Calculated properties

Task: estimate the r2SCAN+U result for Ca₂AgCoF₈ [Cmmm].
Answer: site moments (Ag) 0.32 μB and site moments (Co) 2.94 μB